Computed values

orthorhombic Ge3Se4 in P212121, no. 19; r2SCAN+rVV10; rigidity modulus 12 GPa; Young's modulus (Y) 32 GPa
orthorhombic Pd8Ba2As in Amm2, no. 38; r²SCAN; rigidity modulus 35 GPa; Young's modulus (Y) 93 GPa
Hf2Zr2Al3 in P6/mmm; r²SCAN; rigidity modulus 96 GPa; Young's modulus (Y) 226 GPa
cubic HgZr3 in Pm-3n, no. 223; r2SCAN+rVV10; rigidity modulus 66 GPa; Young's modulus (Y) 167 GPa
orthorhombic NiHfGe in Pnma, no. 62; r²SCAN; rigidity modulus 95 GPa; Young's modulus (Y) 240 GPa
tetragonal Ga5CoTi in P4/mmm, no. 123; r2SCAN+rVV10; rigidity modulus 63 GPa; Young's modulus (Y) 161 GPa
tetragonal AlMn2 in I4/mmm, no. 139; r²SCAN; rigidity modulus 76 GPa; Young's modulus (Y) 176 GPa
triclinic ReBi8As7S24 in P1, no. 1; r2SCAN+rVV10; rigidity modulus 18 GPa; Young's modulus (Y) 44 GPa